First-principles data

Compound	System	Method	Remark	Result
the reaction CH2* → CH* + H* on Al-terminated Ni2Al3(10-11)	-	rev-vdW-DF2	not checked against measurements	reaction energy (each species adsorbed separately) -0.58 eV
amorphous SiOCN with 11% H (modelled as Si40O40N18C10H14)	reaction Si-C + HBr → Si-Br + H-C of one molecule with one Si-C bond, at one 2.03 Å bond picked for a low transition state, with the attacked Si bonded to 1 O, 1 N and 2 C, and the leaving C to 4 Si at angles of 99°, 115° and 116° to the bond	PBE0-D3(BJ) on r²SCAN+rVV10 geometries	the same calculation in r2SCAN+rVV10 missed its lab check on reaction energies; the glass is a bond-switching model	reaction energy (from the free gas and the empty glass, negative if favourable) -0.08 eV
dissociation of adsorbed CH3N(CH2)CHCH into adsorbed CH3N(CH)CHCH and H on the Co/Si-terminated CoSi2(110) surface	-	rev-vdW-DF2	not checked against measurements	reaction energy (each species adsorbed separately) 0.04 eV
(110) surface of tantalum carrying 0.8 Br per nm² on the terrace	etch step *TaBr3 + *Br → TaBr4(g) (the Ta is an adatom, and takes Br from the terrace), periodic surface cell, 1.23 nm² in area	r²SCAN+rVV10	not checked against measurements; the open-shell product is less sure	reaction energy (to the separated products) 6.54 eV; desorption energy of the gaseous product (from its lowest adsorbed form found) 6.03 eV